monoclinic LaMg3Co in P2_1/m by DFT-r2SCAN -> orbital-resolved DOS at EF for La 5d (eV⁻¹ per La atom) 0.61, orbital-resolved DOS at EF for La 4f (eV⁻¹ per La atom) 0.077, orbital-resolved DOS at EF for Co 3d (eV⁻¹ per Co atom) 0.64
Pt8Zn2As in P4/mmm by DFT-r2SCAN -> unscreened free-electron (Drude) plasma energy 4.65 eV, minimum unscreened plasma energy over polarizations 4.38 eV, position of the lowest plasmon resonance 23.48 eV, −Re(ε)/Im(ε) at a wavelength of 633 nm 0.35, total solar absorptance of an opaque surface 33 %, fraction of daylight transmitted by a 10-nm-thick film 14 %